First-principles data

## CdGeO3 perovskite in Pnma, No. 62, germanium-site gallium, 1/8 substitution
hybrid DFT (HSE06) results
substitution energy: 1.76 eV

## CuPt2Hf in I4/mmm, No. 139
DFT (r2SCAN) results
formation energy: -0.92 eV/atom